Computed values

RPBE at r2SCAN's lattice run on alpha-Al2O3 [R-3c], C on O's site, charge +3, C1 symmetry finished: mean C–O distance (defect C to 2 O neighbours) = 1.443 Å